Formula; Symmetry; Case; Functional; Result
ZnGaSnSb3; Imm2; -; r2SCAN+rVV10; "average phonon frequency 133 cm⁻¹; θD (from mean phonon frequency) 254 K; width of the widest forbidden frequency range between phonon bands 0 cm⁻¹; zero-point energy (ZPE) 24.7 meV/atom; specific heat at constant volume at 298 K 0.232 J g⁻¹ K⁻¹"
Cu2ZnSiTeSe3; Cm; for T = 600 K; r2SCAN meta-GGA; "phononic part of the thermal conductivity 2.4 W/m-K; lattice thermal conductivity κ_pure of isotopically pure material 2.4 W/m-K; phonon thermal conductivity for a grain size of 100 nm 1.4 W/m-K; lattice heat diffusivity 1.3 mm²/s; heat capacity at constant volume (Cv) 1.82 MJ/(m³ K); specific-heat-weighted anharmonic phonon linewidth in percent of frequency 5.1"
Ge2SeS3; Cm; -; r2SCAN and r2SCAN+rVV10; highest infrared-active longitudinal optical mode frequency 441 cm⁻¹
Mg2ZnTeO6; R3; hole transport; r2SCAN + SOC; "S (600 K, doping 1e+18 cm⁻³) 822 uV/K; S (600 K, doping 1e+19 cm⁻³) 624 uV/K; S (600 K, doping 1e+20 cm⁻³) 426 uV/K; S (600 K, doping 1e+21 cm⁻³) 232 uV/K"